* (-111)-oriented monoclinic HfO₂ after surface hydroxylation (2.3 × 10¹⁴ terminal and 2.3 × 10¹⁴ bridging OH groups/cm²), C atom (in C12H15HfO; bonded to H, 2 C and Hf; one of 8 alike) of the adsorbed product of the step O-Hf(MeCp)2(OMe)* + H2O → O-Hf(MeCp)2(OH)* + MeOH (earlier: Hf(MeCp)2Me(OMe) binds at O-H and loses Me as CH4), adsorption density 0.76 nm⁻²: r2SCAN on r2SCAN+rVV10 geometries (remark: the product may have lower forms) ground-state partial charge on C from Bader analysis -0.09 e, final-state partial charge on C from Bader analysis, including the charge of the core hole -1.29 e, Bader electrons gained by the adsorbate upon core-hole creation (overestimates the charge transfer) 0.15, spread of initial-state C 1s binding-energy shifts over like sites (maximum minus minimum) 0.45 eV
* dehydrated amorphous SiO₂ with strained, exposed Si sites and 1.4 free OH/nm², C atom (in C4H13N2Si; bonded to 3 H and N; one of 4 alike) of reacted SiH(NMe2)3 (split into C4H13N2Si (on O) and C2H6N (on Si)), adsorption density 0.69 nm⁻²: r2SCAN on r2SCAN+rVV10 geometries (remark: one small patch, and a learned potential made the glass; the surface is metastable, as it has a lower form; other products may be lower) ground-state partial charge on C from Bader analysis 0.37 e, final-state partial charge on C from Bader analysis, including the charge of the core hole -0.76 e, Bader electrons gained by the adsorbate upon core-hole creation (overestimates the charge transfer) 0.09, spread of initial-state C 1s binding-energy shifts over like sites (maximum minus minimum) 0.17 eV